DFT results

formula  space group  theory  Fermi-level density of states g(EF) in the presence of SOC [per eV per atom]
tetragonal thallium arsenide Tl4As  P4/nbm, No. 125  r2SCAN+rVV10  0.38